First-principles data

VNb5N6 in P-6m2, +2% equibiaxial strain in (11-20), other strain components zero
functional: PBE
mean NN distance: 2.207 Å
distance from vanadium to the closest atom in its first coordination shell: 2.148 Å
longest V–neighbour distance in the first coordination sphere: 2.181 Å

Sn3CdO4, isolated sheet
functional: HSE06@PBE
remark: doubtful
ionization energy: 5.84 eV

W2Rh2C in R-3m
functional: PBEsol
volume: 12.8 A^3/atom

GdAgZrO4 in Pbcm
functional: PBE+U
cell length a: 13.39 Å
b: 5.760 Å
unit-cell edge length c: 5.642 Å